| crystal | symmetry | case | theory | remark | result | experimental value |
|---|---|---|---|---|---|---|
| Rb2YBiS4 | P2/m | - | mBJ | - | calculated E$_g$ (direct) 2.962 eV | - |
| monoclinic Al$_2$InScCu$_4$S$_4$Se$_4$ | C2, #5 | - | HSE06 | - | calculated E$_g$ (direct) 2.123 eV | - |
| rhombohedral TiSHCl | R3m, #160 | - | r²SCAN | - | calculated E$_g$ (direct) 1.725 eV | - |
| tetragonal Al$_3$PAs$_2$ | I-4m2, #119 | using the Ga$_3$PAs$_2$ cell parameters | r²SCAN | - | calculated E$_g$ (direct) 2.174 eV | - |
| NaHgS | C2/m | on the lattice of NaHgSe | LDA | - | calculated E$_g$ (direct) 1.601 eV | - |
| ZnO | P3m1 | -2.4% uniaxial strain along [11-20] | LDA (VWN) | - | calculated E$_g$ (direct) 0.628 eV | unstrained ZnO (wurtzite, P63mc): band gap = 3.2 eV |
| trigonal Zn$_2$KCsP$_2$ | P-3m1, #164 | using the CsKZn$_2$As$_2$ cell parameters | r²SCAN | - | calculated E$_g$ (direct) 1.059 eV | - |
| orthorhombic Br$_3$F | Cmc2$_1$, #36 | 4 GPa | HSE06+D3 | - | calculated E$_g$ (direct) 2.890 eV; hole conductivity effective mass (directional harmonic mean) 1.525 m₀ | - |
| Y3AlTe6 | R-3 | at 1 GPa | PBEsol | doubtful: the gap is so narrow that the bands may be crossed or inverted | calculated E$_g$ (direct) 0.952 eV | - |
| orthorhombic PbTlBr$_3$ | Pnma, #62 | - | r²SCAN | - | calculated E$_g$ (direct) 3.164 eV | - |
| MgCdS2 | P3m1 | - | r²SCAN | - | calculated E$_g$ (direct) 2.493 eV | - |
| rhombohedral BiNaCl$_6$ | R-3m, #166 | - | GW (G₀W₀@HSE06) | - | calculated E$_g$ (direct) 3.435 eV | - |
| monoclinic AgScBaSe$_3$ | P2$_1$/m, #11 | biaxially strained by +0.8% in the (001) plane | LAK | - | calculated E$_g$ (direct) 1.201 eV | - |
| monoclinic CdTi$_2$I$_4$ | C2/m, #12 | biaxially strained by -0.8% in the (001) plane | PBEsol | doubtful: the gap is so narrow that the bands may be crossed or inverted | calculated E$_g$ (direct) 0.160 eV | - |
| alpha-CO | P213 | at 2 GPa | LDA | - | calculated E$_g$ (direct) 5.201 eV | - |
| Cs2PtCl4IBr | I4mm | - | vdW-DF-C09 | - | calculated E$_g$ (direct) 1.207 eV | - |